First-principles data

[Pb(HSO4)(H2O)5]+ in water, roughly octahedral, singlet, ligand bound by 1 sulfuryl O, protonated at sulfuryl O; ligand, in any protonation state: sulfate | B3LYP-D4/C-PCM with no outer waters | highest harmonic wavenumber 3834 cm-1
wurtzite gallium mononitride, iron atom occupying a gallium lattice site neighboring a zinc atom occupying a gallium lattice site, charge -1, spin 5/2, about Cs symmetry, nucleus: Ga with 4 N at 1.94 to 1.95 Å, 3.19 Å from the atom with the most spin, mean of 2 alike, the lower in isotropic coupling's size of 2 such | HSE06 (remark: the isotropic part lacks core polarization) | isotropic ⁶⁹Ga hyperfine coupling a 5.90 MHz | axial ⁶⁹Ga hyperfine coupling b (A∥ = a + 2b) 0.84 MHz
HfZrO4 (space group Pc), Mn on Hf's site, polar orthorhombic phase, Hf and Zr in alternate (001) planes, charge +1, spin 2, about C1 symmetry, nucleus: Zr with 7 O at 2.02 to 2.33 Å, 3.28 Å from the atom with the most spin | PBEsol on HSE06 geometries (remark: hardly checked against measurements for such a metal; a state with opposed spins is lower; the ground state is unsure; the isotropic part lacks core polarization) | axial ⁹¹Zr hyperfine coupling b (A∥ = a + 2b) -0.50 MHz
reaction Ir(cod)(Cp)* + H* → Ir(cod)* + CpH* on Ir(211), cod: 1,5-cyclooctadiene | r2SCAN+rVV10//rev-vdW-DF2 (remark: this method puts whole depositions too far uphill; an adsorbate's ring lies on the surface, and has nearly left its metal) | reaction energy (each species adsorbed separately) -1.69 eV
dissociation of adsorbed RhH(PF3)4 to adsorbed RhH(PF3)3 and PF3 on the Rh(111) surface with CO preadsorbed at a coverage of 5.7 nm⁻², slab cell with a surface area of 1.57 nm² | rev-vdW-DF2 | Rh-P distance in the transition state (breaking bond) 2.88 Å | magnitude of the transition state's imaginary frequency (rigid slab) 43 cm-1 | net Bader charge on the adsorbate in the transition state -0.19 e | zero-point correction to the forward barrier -0.01 eV
initially clean W(110) surface with Cl at a coverage of 7.1 × 10¹⁴ cm⁻², recoil ejection of WCl2 from the surface, whole WCl2 group kicked away from the surface along its normal, ligands shared with neighbours included, 10 W-W and 4 Cl-W surface bonds, W 1.93 Å below the topmost atom, 0.85 nm² slab cell at 0 K, single trajectory, 11.87 eV recoil | r2SCAN molecular dynamics | rise of the WCl2 (at 17.2 fs) 0.500 Å | rise of the WCl2 (at 36.1 fs) 1.00 Å | rise of the WCl2 (at 60.17 fs) 1.55 Å | rise of the WCl2 (at 84.88 fs) 2.03 Å | rise of the WCl2 (at 114.19 fs) 2.51 Å | rise of the WCl2 (at 154.38 fs) 3.02 Å
the reaction NiCp(NO)* → Ni(cyclo[CCHCHCHCH])(NO)* + H* on Ni-terminated δ-Ni2Si(100) (axes b < a < c) precovered with 7.6 H per nm², 1.05 nm² cell | RPBE//rev-vdW-DF2 (remark: the layer rearranges into a higher form than its reference, and a lower one may exist; the barrier may be too high, as the path starts above the reactants' lowest state) | activation barrier from the adsorbed reactant 1.54 eV
2H-aluminium nitride, gallium atom occupying an aluminum lattice site neighboring a gallium atom occupying an aluminum lattice site, charge 0, atom: Ga with 4 N at 1.94 to 1.95 Å, part of the defect | PBEsol ΔSCF on r2SCAN geometries (remark: such values missed their lab check, which had only other elements) | core-level Ga 2p binding-energy shift (relative to Ga on Al's site at charge 0) -0.03 eV